Simulation summary

Crystal & Symmetry & Functional & Remark & Result \\
\hline
Ce4TeSe3F4 & I4mm & SevenNet-0 (machine-learned potential) & - & Voigt–Reuss–Hill shear modulus 27.15 GPa; polycrystalline Young's modulus (Hill) 70.48 GPa; largest normal-mode wavenumber at the simulation cell's Brillouin-zone center 246.6 cm^-1; energy relative to the composition-weighted average of CeTeF and CeSeF in their P4/nmm forms 23.61 meV/atom; ν$_{VRH}$ 0.298; isotropic aggregate V$_P$ 3.774 km/s \\
AgBi$_2$SbTe$_4$ & I4/mmm, tetragonal & MACE-MPA-0 (machine-learned potential) & - & Voigt–Reuss–Hill shear modulus 14.09 GPa; polycrystalline Young's modulus (Hill) 37.80 GPa; elastic modulus C$_{11}$ 90.81 GPa; elastic modulus C$_{12}$ 19.67 GPa; elastic modulus C$_{13}$ 15.04 GPa; elastic modulus C$_{33}$ 77.70 GPa \\
MgZrAg & P4/nmm, tetragonal & EAM (force field) & doubtful: it relaxed to a cell whose proportions differ from the given one's by over 8% & Voigt–Reuss–Hill shear modulus 18.49 GPa; polycrystalline Young's modulus (Hill) 50.90 GPa; elastic modulus C$_{11}$ 73.21 GPa; elastic modulus C$_{12}$ 69.63 GPa; elastic modulus C$_{13}$ 65.97 GPa; elastic modulus C$_{33}$ 69.64 GPa \\
Ca$_3$Pd$_2$Ga$_3$Ge & P$\bar{6}$2m, hexagonal & DFT-PBEsol & - & Voigt–Reuss–Hill shear modulus 31.37 GPa; polycrystalline Young's modulus (Hill) 81.12 GPa; elastic modulus C$_{11}$ 108.6 GPa; elastic modulus C$_{12}$ 49.31 GPa; elastic modulus C$_{13}$ 47.37 GPa; elastic modulus C$_{33}$ 86.48 GPa \\
ordered HgS$_{0.4}$Te$_{0.6}$ & I$\bar{4}$m2, tetragonal & DFT (LDA) & - & Voigt–Reuss–Hill shear modulus 13.10 GPa; polycrystalline Young's modulus (Hill) 36.30 GPa; elastic modulus C$_{11}$ 79.69 GPa; elastic modulus C$_{12}$ 33.01 GPa; elastic modulus C$_{13}$ 46.71 GPa; elastic modulus C$_{33}$ 61.87 GPa \\
In$_2$SbSe & C2/m, monoclinic & PET-MAD-S 1.6 (machine-learned potential) & - & Voigt–Reuss–Hill shear modulus 30.23 GPa; polycrystalline Young's modulus (Hill) 76.46 GPa; ν$_{VRH}$ 0.265; isotropic aggregate V$_P$ 3.741 km/s; aggregate shear-wave velocity V$_S$ 2.116 km/s; Debye temperature (elastic) 235.1 K \\
ordered In$_{0.75}$Ga$_{0.25}$P$_{0.75}$Sb$_{0.25}$ & Amm2, orthorhombic & DFT-HSE06 & - & Voigt–Reuss–Hill shear modulus 35.13 GPa; polycrystalline Young's modulus (Hill) 89.25 GPa; ν$_{VRH}$ 0.270; Vickers hardness predicted by an empirical model 5.305 GPa; isotropic aggregate V$_P$ 4.753 km/s; aggregate shear-wave velocity V$_S$ 2.667 km/s \\
SrCoO6At & P312 & DFT-PBEsol & - & Voigt–Reuss–Hill shear modulus 46.54 GPa; polycrystalline Young's modulus (Hill) 120.8 GPa; elastic modulus C$_{11}$ 210.0 GPa; elastic modulus C$_{12}$ 96.33 GPa; elastic modulus C$_{13}$ 58.05 GPa \\
ordered InP$_{0.2}$As$_{0.4}$Sb$_{0.4}$ & Imm2, orthorhombic & PET-OMat-S (machine-learned potential) & - & Voigt–Reuss–Hill shear modulus 22.67 GPa; polycrystalline Young's modulus (Hill) 58.08 GPa; ν$_{VRH}$ 0.281; Vickers hardness predicted by an empirical model 3.423 GPa; isotropic aggregate V$_P$ 3.764 km/s; aggregate shear-wave velocity V$_S$ 2.077 km/s \\
B3N2As & R32 & GFN1-xTB (tight binding) & doubtful: it relaxed to a cell whose proportions differ from the given one's by over 8% & Voigt–Reuss–Hill shear modulus 40.53 GPa; polycrystalline Young's modulus (Hill) 102.9 GPa; elastic modulus C$_{11}$ 349.0 GPa; elastic modulus C$_{12}$ 69.90 GPa \\
NiPtAg$_4$Cu$_{10}$ & Pm, monoclinic & EAM (force field) & - & Voigt–Reuss–Hill shear modulus 31.29 GPa; polycrystalline Young's modulus (Hill) 86.40 GPa; largest normal-mode wavenumber at the simulation cell's Brillouin-zone center 260.0 cm^-1; energy relative to the composition-weighted average of NiAg$_2$Cu$_5$ and PtAg$_2$Cu$_5$ in their R3m forms 0.189 meV/atom; ν$_{VRH}$ 0.381; isotropic aggregate V$_P$ 3.999 km/s \\
HfTiMoCo & F$\bar{4}$3m, cubic & MACE-MPA-0 (machine-learned potential) & - & Voigt–Reuss–Hill shear modulus 69.30 GPa; polycrystalline Young's modulus (Hill) 181.4 GPa; elastic modulus C$_{11}$ 286.8 GPa; elastic modulus C$_{12}$ 93.63 GPa; elastic modulus C$_{44}$ 55.36 GPa; ν$_{VRH}$ 0.309 \\